First-principles data

GaAl2BAs4 in R3m | PBEsol+D3(BJ) (remark: doubtful: the gap is so narrow that the bands may be inverted) | effective mass of electrons: 0.09 m_e
YZrCu₂Ga₂ in P6̄m2 | SOGGA11 | mean atomic volume: 19.1 Å³ per atom
W3Mo5 in Im-3m | DFT-r2SCAN | ΔHf: 0.00 eV atom⁻¹
Y₃PdAl₃Si₂ in P6̄2m | DFT-HSE06 | minimum optical phonon frequency ω_min at the Γ point (imaginary modes negative): 121.5 cm⁻¹
Al₂BP₂As in I4̄m2 | DFT-r2SCAN | ΔHf: -0.35 eV atom⁻¹
VIr2Zn in P4/mmm, +1% biaxial strain in the (001) plane | OFR2 | mean atomic volume: 13.7 Å³ per atom
YFe2SiP in I4mm | DFT-r2SCAN | minimum optical phonon frequency ω_min at the Γ point (imaginary modes negative): 178.9 cm⁻¹
ordered Hg₀.₅Zn₀.₅Se in Pmn2₁ | DFT-r2SCAN | effective mass of electrons: 0.04 m_e
PbSn₂ZnSe₄ in Cm | r²SCAN+rVV10+SOC | ΔHf: -0.51 eV atom⁻¹
Mo₂WSi₆ in C222 | DFT-r2SCAN | mean atomic volume: 13.3 Å³ per atom
ZrNb₂WP₄ in Pmm2, constrained to the TaNb₂WP₄ lattice | HISS | calculated band-gap energy: 0.00 eV
Au₂HgSiSe₂Te₂ in Fmm2 | DFT (LDA) | calculated band-gap energy: 0.00 eV
PbNb2GaSb2 in P-4m2, on the lattice of GeNb2GaSb2 | DFT-r2SCAN | minimum optical phonon frequency ω_min at the Γ point (imaginary modes negative): 88.37 cm⁻¹
Ba₂AgSi in R3m | DFT (LDA) | DOS within ~0.2 eV of EF: 0.648 states/eV per atom | Fermi velocity averaged over the Fermi surface: 3.025 10⁵ m/s
La₂Zr₂O₅Te₂ in I4/mmm | MACE-MPA-0+D3(BJ) (machine-learned potential) (remark: doubtful: it relaxed to a cell whose proportions differ from the given one's by over 8%) | mean atomic volume: 20.2 Å³ per atom
Sc₂Zn₃Al in Cm | DFT-r2SCAN | DOS within ~0.2 eV of EF: 0.644 states/eV per atom | directionally averaged bare plasma frequency: 4.058 eV | ρ0λ averaged over transport directions: 13.86 10⁻¹⁶ Ω m²